Calculated properties

- Pt/Co$_{3}$/Ag$_{1}$ stack under −2.4% strain: GGA-PBEsol combined strain energy of the magnetic and cap layers 2.02 J/m²
- CsRbPb$_{2}$F$_{6}$ (Pmc2$_{1}$): r²SCAN formation energy per atom -2.69 eV atom⁻¹
- Al2O3: α-Al2O3 with 1 Hf and 1 Mg added, and 3 Al removed, in charge state −1, structure e86e13: r²SCAN net change in energy since the start 0.29 eV
- ZrTeI (Pmmn): r2SCAN+rVV10 V/N 31.6 Å3/atom
- Si: the Si(001) surface with 2 As, 1 P and 1 H added, structure f4c038: r²SCAN net change in energy since the start -0.79 eV
- Pt on BO$_{2}$-terminated BaZrO$_{3}$ under +0% strain: LDA electron barrier height 1.25 eV, ideal work of separation 2.39 J/m²
- TlNdTe$_{4}$ (P4/nbm): r2SCAN+rVV10 V/N 34.0 Å3/atom
- Pb$_{3}$Mg$_{4}$TiO$_{12}$ (P1): G₀W₀@r2SCAN calculated G0W0 band gap 2.97 eV